DFT results

r²SCAN+D3(BJ) predicts that Bi2OSe2 in No. 12 (with the lattice vectors of Bi2OS2) (remark: without LO-TO splitting) has a highest Γ-point phonon frequency of 566 cm^-1. r2SCAN gives Cu3AsO2Se2 in No. 5 (remark: without LO-TO splitting) a highest Γ-point phonon frequency of 711 cm^-1. SevenNet-l3i5 (machine-learned potential) gives the potassium silver copper oxide KAg2CuO2 in No. 139 (remark: without LO-TO splitting) a highest Γ-point phonon frequency of 657 cm^-1. SevenNet-0 (machine-learned potential) gives Al7As4Sb3 in No. 160 (remark: without LO-TO splitting) a highest Γ-point phonon frequency of 322 cm^-1. PBEsol gives ScSbF6 in No. 12 (with the lattice vectors of InSbF6) (remark: without LO-TO splitting) a highest Γ-point phonon frequency of 576 cm^-1. LDA predicts that the copper indium gallium oxide Cu2InGaO4 in No. 10 (remark: without LO-TO splitting) has a highest Γ-point phonon frequency of 713 cm^-1. vdW-DF-C09 gives the hafnium tungsten sulfide HfW2S6 in No. 162 (remark: without LO-TO splitting) a highest Γ-point phonon frequency of 374 cm^-1. PBEsol gives MoCaAsO6 in No. 149 (remark: doubtful; without LO-TO splitting) a highest Γ-point phonon frequency of 712 cm^-1. PET-OMat-S (machine-learned potential) gives Mg2AuN in R-3m (remark: without LO-TO splitting) a highest Γ-point phonon frequency of 478 cm^-1. HSEsol gives the zirconium platinum silicide ZrPtSi2 in No. 166 (remark: without LO-TO splitting) a highest Γ-point phonon frequency of 359 cm^-1. PET-OMAD-S (machine-learned potential) gives half-Heusler MgLiSb in No. 216 (remark: without LO-TO splitting) a highest Γ-point phonon frequency of 273 cm^-1. PBEsol gives BAl2N3 in Cc (+1% biaxial strain in the (100) plane) (remark: without LO-TO splitting) a highest Γ-point phonon frequency of 838 cm^-1.